Simulation summary

orthorhombic VCoSe4 (space group Cmmm), at a pressure of 5 GPa by r²SCAN -> DOS within ~0.2 eV of EF 0.601 states/eV per atom
orthorhombic TaNbSi2 (space group Pmm2), -3% strain along [001], no Poisson relaxation by PBEsol -> DOS within ~0.2 eV of EF 0.374 states/eV per atom, mean Fermi speed 7.167 10⁵ m/s, strain energy 10.74 meV per atom, uniaxial stress (tension positive) -7.501 GPa